First-principles data

Mo [Im-3m], Si-F pair (Si on Mo's site and F off-centre on a vacant Mo site), 108-site supercell, 4.64 Å apart, on lattice sites 4.46 Å apart, sharing 1 host neighbour, F beside 5 Mo
functional: PBEsol on rescaled r2SCAN geometries
remark: the same calculation in r2SCAN missed its lab check on indium's pairs in Cu and Ag; may include binding to the vacancy beside F; may not be converged with the k-mesh
E_b (positive if bound): -0.018 eV

Ru [P63/mmc], Mn-O pair (Mn on Ru's site and interstitial O), 96-site supercell, 3.22 Å apart, sharing 2 host neighbours, O beside 4 Ru
functional: RPBE on rescaled r2SCAN geometries
remark: not checked against measurements; the functionals find different magnetic states
E_b (positive if bound): -0.010 eV